First-principles data

* B1 CsH: PBEsol calculated E_g^dir 2.06 eV; vs experiment: band gap 4.4 eV (at zero pressure)